Computed values

Compound & Symmetry & Method & Energy of mixing ΔE$_{mix}$ (reference states: GeSi$_7$ and SnSi$_7$, both in space group C2/m) [meV atom⁻¹] \\
\hline
SnGeSi14 & Cm & PBEsol & 2.381 \\